First-principles data

DFT-r2SCAN run on Cd3ZnTe4 (P-4m2, No. 115), substitutional indium impurity at the cadmium site (InCd) (site 1 of 2), 1-in-12 replacement finished: cell parameter a = 4.561 angstrom, cell length c = 13.04 angstrom, mean dopant–neighbour distance over the 4 closest atoms = 2.938 angstrom, change in average atomic volume = 1.230 %
HSE03 run on Ti5Se4 (I4/m, No. 87), (110) face, 13.6 Å thick layer finished: calculated energy band gap = 0.00 eV
DFT-PBEsol run on Fe4Zn3, thin (001)-oriented layer, t_film ≈ 10 Å, surface ∥ parent {100}_cubic, outermost Zn → In finished: E_vac − E_F = 4.10 eV
PET-MAD-S 1.6 (machine-learned potential) run on Ra2ScSbO6 (Fm-3m) finished: longitudinal wave velocity of the polycrystalline aggregate = 5.514 km/s, transverse sound velocity v_t of the polycrystalline aggregate = 3.325 km/s, Debye temperature Θ_D from the average sound velocity = 447.4 K
DFT-r2SCAN run on Sr2PdAg, thin (110)-oriented layer, about 13 Å thick, with lithium in place of the outermost silver finished: calculated energy band gap = 0.00 eV
r2SCAN+SOC run on Ba2P (Fd-3m), (001) surface, 9.8 Å film finished: specific surface energy = 0.32 J m⁻²
DFT-r2SCAN run on Rb2CdCl2Br2 (I4/mmm, No. 139) finished: calculated largest energy gap near the Fermi level = 3.448 eV, calculated highest occupied to lowest unoccupied eigenvalue gap = 3.448 eV
DFT-r2SCAN run on Cd5Se2STe2 (Imm2, No. 44) finished: hole effective mass (harmonic mean over directions) = 0.453 m0, alloy formation enthalpy from the Imm2 parent compounds Cd5S3Te2 and Cd5Se3Te2 = 1.675 meV per atom
DFT-HSE06 run on ZrTa2N4 (Cmcm, No. 63), neutral antisite tantalum on the zirconium sublattice (TaZr), 42-atom supercell finished: DOS within ~0.4 eV of E_F = 0.217 states/eV per atom
DFT-PBEsol run on Ru2Ir (P-3m1), (10-10) surface, 9.4 Å film finished: E_vac − E_F = 5.13 eV
GAM run on RbY2TlS4 (P-6m2) (remark: doubtful) finished: electron effective mass = 0.93 m0
DFT-HSE06 run on In2NP (P3m1, No. 156), substitutional carbon impurity at the nitrogen site (CN) (site 2 of 4), 1-in-12 replacement finished: calculated highest occupied to lowest unoccupied eigenvalue gap = 0.000 eV
rVV10 run on SnSe5 (C2/m, No. 12) (remark: without LO-TO splitting) finished: ω_max(Γ) = 237 cm⁻¹
optB86b-vdW run on SnTe5 (P2/m), (100) surface, 16.4 Å film (remark: doubtful: it includes the strain energy of another functional's geometry) finished: specific surface energy = 0.43 J m⁻²
mBEEF run on HfGeO4 (C2/c, No. 15), substitutional sodium impurity at the hafnium site (NaHf), 1-in-4 replacement (remark: doubtful: it includes the strain energy of another functional's geometry) finished: substitution energy = 12.04 eV
DFT-HSE06 run on MoRu2Si (P4/mmm, No. 123) finished: DOS within ~0.4 eV of E_F = 0.418 states/eV per atom
DFT (LDA) run on AgNCO (Cmcm, No. 63), substitutional iron impurity at the silver site (FeAg), 1-in-8 replacement (remark: doubtful: it includes the strain energy of another functional's geometry) finished: substitution energy = 0.84 eV
BLYP run on Nb2WMo4 (R3m, No. 160), substitutional tantalum impurity at the niobium site (TaNb) (site 1 of 2), 1-in-8 replacement finished: DOS within ~0.4 eV of E_F = 0.541 states/eV per atom
DFT-PBEsol run on Ru5CoAl6 (P4/mmm), neutral Ru vacancy (site 1 of 3), 24-atom cell, from the pure elements finished: ΔE_f = 1.36 eV
DFT (LDA) run on Sc2RuNi (P4/mmm, No. 123), (110) face, 9.0 Å thick layer finished: DOS within ~0.2 eV of E_F = 0.775 states/eV per atom
DFT-PBEsol run on BaCo2N2, thin (101)-oriented layer, around 8 Å in thickness, indices relative to the ordered structure's axes, outermost Co exchanged for Zn finished: total magnetic moment per atom = 0.01 μB/atom
GAM run on SnSiGe2 (P-4m2), P substituting for Ge (next to 4 Si), 1 in 16 (remark: doubtful) finished: substitution energy = 0.59 eV
MACE-MPA-0 (machine-learned potential) run on InAl3P3As (C2, No. 5), neutral antisite phosphorus on the arsenic sublattice (PAs), 48-atom cell, chemical potentials of the pure elements finished: ΔE_f = -0.35 eV
DFT-PBEsol run on Zr4CoAg (P4/mmm, No. 123), neutral cobalt self-interstitial (Co(i)), 24-atom cell, chemical potentials of the pure elements finished: ΔE_f = 0.97 eV
DFT-HSE06 run on Bi2CuO4 (P4/ncc) (remark: not the ground state) finished: calculated largest energy gap near the Fermi level = 2.537 eV, calculated highest occupied to lowest unoccupied eigenvalue gap = 2.537 eV, largest single-site spin moment (m_max) = 0.712 μB; vs measured: band gap 1.7 eV, ordered moment 0.63 μB (for Cu, very low temperature)
rMGGAC run on LaNiGe3 (I4mm, No. 107), (100) face, 8.7 Å thick layer (remark: doubtful) finished: DOS within ~0.2 eV of E_F = 0.256 states/eV per atom
DFT-HSE06 run on Cd2SSe (I41/amd), (110) surface, 7.8 Å film (remark: doubtful: this k-mesh is coarse for a metal) finished: electron affinity = 4.60 eV
DFT-HSE06 run on Zr2Co2Sn (P4/mbm, No. 127), (101) face, 11.9 Å thick layer (remark: doubtful: it includes the strain energy of another functional's geometry) finished: specific surface energy = 1.94 J m⁻²
DFT-r2SCAN run on FrK2NbO4 (I-42m, No. 121), (100) face, 13.0 Å thick layer finished: valence band maximum below the vacuum level = 5.64 eV
DFT-PBEsol run on Sc3SiSe (P2_1/m, No. 11), (100) face, 14.9 Å thick layer finished: specific surface energy = 0.95 J m⁻²
DFT-PBEsol run on BaPdTe (I4_1md, No. 109) finished: minimum optical phonon frequency ω_min at the Γ point (imaginary modes negative) = 47.42 cm⁻¹
r2SCAN+SOC run on IrRh3 (Pm-3m), (111) surface, 10.9 Å film finished: calculated energy band gap = 0.00 eV